Formula; Space group; System; Method; Result
LiGdPtGe2; I-4m2, No. 119; -; AM05+U; "density of states within about 0.2 eV of the Fermi level 0.358 states/eV per atom; spin polarisation near the Fermi level -12.76 %; largest spin moment on one atom 6.930 μB"
HfTaTi2N2; Pm, No. 6; -; WC; density of states within about 0.2 eV of the Fermi level 0.473 states/eV per atom
niobium subnitride; P63/mmc, No. 194; -; HSE12s+SOC; density of states within about 0.2 eV of the Fermi level 0.471 states/eV per atom
Mg2LaZn2; I4/mmm, No. 139; -2% (110) biaxial strain; DFT-LDA; "density of states within about 0.2 eV of the Fermi level 0.893 states/eV per atom; energy relative to the unstrained cell 5.697 meV/atom; mean in-plane stress, positive in tension -1.970 GPa"
Hf3Fe2Ni; P4/mmm, No. 123; [100] axis strained uniaxially by +2%; WC; "density of states within about 0.2 eV of the Fermi level 0.850 states/eV per atom; energy relative to the unstrained cell 4.262 meV/atom; uniaxial stress, positive in tension 4.138 GPa"
Ta2WNi; P4/mmm, No. 123; -; HSE06 hybrid DFT; "density of states within about 0.2 eV of the Fermi level 0.617 states/eV per atom; mean Fermi velocity 3.916 10⁵ m/s"
ScZrP; P4/nmm, No. 129; -; MS-PBEl; density of states within about 0.2 eV of the Fermi level 0.880 states/eV per atom
Cd2Ni3Si; R-3m, No. 166; -; r2SCAN meta-GGA; density of states within about 0.2 eV of the Fermi level 0.387 states/eV per atom